DFT results

Ba1 In1 (Pm-3m, cubic) was studied in PBE, where its magnetic moment equals 0.00 Bohr magnetons per atom.
Within r2SCAN, Br3 Li1 Na2 (P-3m1, trigonal) is found to have a magnetic moment of 0.00 Bohr magnetons per atom.
Within r2SCAN, B1 Cl3 H4 Li4 (P6_3mc, hexagonal) is found to have a magnetic moment of 0.00 Bohr magnetons per atom.
Within r2SCAN+rVV10, Rb2TeI2Cl4 (I4/m) is found to have a magnetic moment of 0.00 Bohr magnetons per atom.
Cs2Ti2O5 (C2/m) was studied in r2SCAN, where its magnetic moment equals 0.00 Bohr magnetons per atom.
Within r2SCAN, Al5 Rh1 Sc1 (P4/mmm, tetragonal) is found to have a magnetic moment of 0.00 Bohr magnetons per atom.
Within HSE06, Cl2 Cs1 F7 (C2/m, monoclinic) is found to have a magnetic moment of 0.00 Bohr magnetons per atom.
Within r2SCAN, Ba2 Cu1 H6 (Fm-3m, cubic) (remark: the magnetic order is undecided) is found to have a magnetic moment of 0.00 Bohr magnetons per atom.
Within r2SCAN+rVV10, F4 Ga1 Rb1 (P4/mbm, tetragonal) is found to have a magnetic moment of 0.00 Bohr magnetons per atom.
Within r2SCAN, Pa1 Pt4 Zr1 (I4mm, tetragonal) is found to have a magnetic moment of 0.00 Bohr magnetons per atom.
BaCd2I6 (P2/c) was studied in r2SCAN+rVV10, where its magnetic moment equals 0.00 Bohr magnetons per atom.
Within r2SCAN, Nb2 W1 (Cmme, orthorhombic) is found to have a magnetic moment of 0.00 Bohr magnetons per atom.
Within r2SCAN, C2 Pr1 Ru1 (Amm2, orthorhombic) (remark: 4f moments left out) is found to have a magnetic moment of 0.00 Bohr magnetons per atom.
Ga3 Mg2 Mn1 (Cmcm, orthorhombic) was studied in r2SCAN, where its magnetic moment equals 0.00 Bohr magnetons per atom.
Within PBEsol, Li3 Mg1 Sn4 (P4/mmm, tetragonal) is found to have a magnetic moment of 0.00 Bohr magnetons per atom.
Within r2SCAN+rVV10, Ge1 I1 S2 Sb1 (P2_1/m, monoclinic) is found to have a magnetic moment of 0.00 Bohr magnetons per atom.